Calculated properties

- HfMo$_2$/H-terminated diamond(100) contact: r2SCAN with HSE06 band edges (remark: this method failed its lab check) electron injection barrier 4.18 eV, hole injection barrier 1.11 eV
- cubic AlAs(110) on top of tetragonal ZnSiAs$_2$(110), coincidence cell 3: r2SCAN+rVV10 (remark: this method missed its lab check) VBO (AlAs relative to ZnSiAs$_2$) -0.32 eV, CBO (AlAs relative to ZnSiAs$_2$) 0.03 eV